Calculated properties

Ba$_{2}$Sr$_{3}$CaS$_{6}$ (C2/m) / r2SCAN+rVV10 / bulk modulus B$_{0}$: 52 GPa
Hf$_{3}$Mn$_{2}$Ag (P4/mmm) / r2SCAN / bulk modulus B$_{0}$: 144 GPa
La$_{2}$RhSi (Amm2) / r2SCAN / bulk modulus B$_{0}$: 65 GPa
Sr$_{2}$Ag$_{3}$ (Immm) / r2SCAN / bulk modulus B$_{0}$: 41 GPa